DFT results

zirconium nitride (Fm-3m, no. 225), [111] compression with full transverse and shear relaxation / r2SCAN / separation of the zirconium–nitrogen neighbours most extended by the load at 22% applied compressive strain 2.286 Å